First-principles data

InGaZnO4 quenched into the amorphous state at 270 K ps⁻¹, In atom (bonded to 5 O and 1 H; to 5 O without the defect; 1.93 Å from the defect) at interstitial H (charge -1; as H on metal; nearest metals In at 1.8 Å, In at 1.9 Å, In at 2.6 Å, Zn at 3.2 Å and In at 3.6 Å) by r²SCAN (remark: not checked against measurements; a learned potential made the glass; usually not the lowest form at this charge; without the cell's charged background, about 0.2 eV higher per unit of positive charge; with the core hole its sign may differ) => In 1s binding energy shift in the initial-state approximation, relative to the In mean in the pristine film -0.07 eV, initial-state contribution to the In 1s binding energy shift, referenced to the same atom with no defect present -0.07 eV
α-quartz SiO2 [P3221], C on Si's site next to Ga on Si's site, charge 0, C1 symmetry by RPBE at r²SCAN's lattice => shortest C–O bond length at the defect 1.246 Å
surface reaction CH3CH2OH(ad) → CH3CH2O(ad) + H(ad) on ethylbenzene-modified Ru(0001) (1.3 molecules nm⁻²), 1.59 nm² cell, PhEt: ethylbenzene by rev-vdW-DF2 (remark: this method missed its lab check on clean surfaces' barriers; any barrier to entering the layer is left out) => transition-state energy referenced to the vapor-phase reactant -0.02 eV